| crystal | space group | case | method | ⁶⁹Ga quadrupolar coupling constant C<sub>Q</sub> [MHz] | net unpaired spin inside the atomic Voronoi polyhedron [electrons] |
|---|---|---|---|---|---|
| wurtzite gallium mononitride | P6<sub>3</sub>mc | Ga-site Co (CoGa), charge +1, spin 5/2, about C3v symmetry, nucleus: Ga with 4 N at 1.94 to 1.96 Å, 5.2 Å from the atom with the most spin | r²SCAN on HSE06 geometries | 5.27 | -0.001 |